DFT results

| Formula | Symmetry | System | Method | Remark | Quadrupole coupling eQVzz/h of ¹⁴N [MHz] | Field-gradient asymmetry η |
|---|---|---|---|---|---|---|
| wurtzite aluminum nitride | #186 | Sc incorporated on the Al sublattice next to a N interstitial, charge +2, spin 1/2, about Cs symmetry, nucleus: N with 4 Al at 1.84 to 1.91 Å, 3.02 Å from the atom with the most spin, mean of 2 alike | HSE06 | the sign means little, as η is near 1 | -0.20 | 0.92 |